Simulation summary

compound; symmetry; system; functional; result
Sr2TlSbO6; R-3; -; r2SCAN meta-GGA; volume 14.0 Å³ per atom
ordered LiTe0.5S1.5; P21/c; (012) surface plane; r2SCAN meta-GGA; surface energy 0.22 J/m²
Ca3AsN; Pm-3m; -; AFQMC on cohesion (with the RPA's size correction); "cohesive energy by AFQMC 3.82 eV per atom; share of the cohesive energy that comes from correlation 43 %"
TiMg6O8; Fm-3m; -; r2SCAN meta-GGA; "shear modulus 109 GPa; Young's modulus 263 GPa"